First-principles data

DFT (r2SCAN) predicts that MnW/Al2O3 (remark: a learned potential made the glass) has a work function of the parted electrode of 4.21 eV and a unrelaxed work of separation of 2.53 J/m². DFT (r2SCAN) predicts that Tc3Ru on amorphous HfO2 (remark: a learned potential made the glass) has a work function of the parted electrode of 4.27 eV and a unrelaxed work of separation of 2.52 J/m². DFT (r2SCAN) gives In3Ca/Al2O3 (remark: a learned potential made the glass) a work function of the parted electrode of 2.77 eV and a unrelaxed work of separation of 1.49 J/m². DFT (r2SCAN) predicts that IrSi3 on amorphous Al2O3 (remark: a learned potential made the glass) has a work function of the parted electrode of 4.72 eV and a unrelaxed work of separation of 1.57 J/m². DFT (r2SCAN) gives Zr3Y/HfO2 (remark: a learned potential made the glass) a work function of the parted electrode of 3.06 eV and a unrelaxed work of separation of 3.54 J/m². DFT (r2SCAN) gives AlNb/Al2O3 (remark: a learned potential made the glass) a work function of the parted electrode of 4.19 eV and a unrelaxed work of separation of 1.83 J/m². DFT (r2SCAN) gives Ti3Ag/ZrO2 (remark: a learned potential made the glass) a work function of the parted electrode of 3.58 eV and a unrelaxed work of separation of 3.54 J/m². DFT (r2SCAN) gives HfY/ZrO2 (remark: a learned potential made the glass) a work function of the parted electrode of 3.16 eV and a unrelaxed work of separation of 4.39 J/m². DFT (r2SCAN) predicts that AlTa on amorphous Al2O3 (remark: a learned potential made the glass) has a work function of the parted electrode of 4.24 eV and a unrelaxed work of separation of 1.75 J/m². DFT (r2SCAN) gives Tl3Sn/Al2O3 (remark: a learned potential made the glass) a work function of the parted electrode of 3.56 eV and a unrelaxed work of separation of 0.320 J/m². DFT (r2SCAN) gives MoY on amorphous Al2O3 (remark: a learned potential made the glass) a work function of the parted electrode of 2.90 eV and a unrelaxed work of separation of 2.98 J/m². DFT (r2SCAN) gives Nb3Ba/ZrO2 (remark: a learned potential made the glass) a work function of the parted electrode of 2.49 eV and a unrelaxed work of separation of 2.56 J/m². DFT (r2SCAN) predicts that AlPt/Al2O3 (remark: a learned potential made the glass) has a work function of the parted electrode of 4.43 eV and a unrelaxed work of separation of 1.78 J/m². DFT (r2SCAN) predicts that AlBe/Al2O3 (remark: a learned potential made the glass) has a work function of the parted electrode of 4.13 eV and a unrelaxed work of separation of 1.99 J/m². DFT (r2SCAN) gives TiTl/ZrO2 (remark: a learned potential made the glass) a work function of the parted electrode of 3.53 eV and a unrelaxed work of separation of 1.64 J/m². DFT (r2SCAN) predicts that La3Mg/HfO2 (remark: a learned potential made the glass) has a work function of the parted electrode of 2.73 eV.